DFT results

According to HISS, B2 CoFe (-1.2% equibiaxial strain in (110)) has a theoretical band gap of 0.0 eV. Experimentally, unstrained CoFe (phase not stated) has a band gap of 0 eV (metallic, no gap).